HSE06 ΔSCF on r²SCAN+rVV10 geometries predicts that a surface Al atom (bonded to F and 3 O, and to N of the adsorbate; 1.6 Å below the adsorbate-free surface's top heavy atom) beside intact adsorbed SiH(NMe2)3 on amorphous Al$_{2}$O$_{3}$ surface with F at an areal density of 7.2 atoms/nm² (at a coverage of 0.90/nm²) (remark: its lab check passed, but had no case like this; one small patch, and a learned potential made the glass; the surface is metastable, as it has a lower form) has a ΔBE(Al 2p3/2) vs. the substrate peak of 0.36 eV.